4H-SiC in P63mc, No. 186, Ni_Si defect, 4H polytype, charge -2, spin 1, on the hexagonal site of Si, about C3v symmetry, nucleus: Si with 4 C at 1.83 to 1.91 Å, 3.06 Å from the atom with the most spin, mean of 6 alike
functional: PBEsol on HSE06 geometries
N↑ − N↓ in the atom's Voronoi cell: 0.018 electrons

diamond cubic Si in Fd-3m, No. 227, (Zn_Si–C_Si) defect complex, charge -1, spin 1/2, about Cs symmetry, nucleus: Si with 3 Si at 2.33 to 2.37 Å and 1 Zn at 2.51 Å, with the most spin, mean of 2 alike
functional: DD-PBE0 on HSE06 geometries
N↑ − N↓ in the atom's Voronoi cell: 0.180 electrons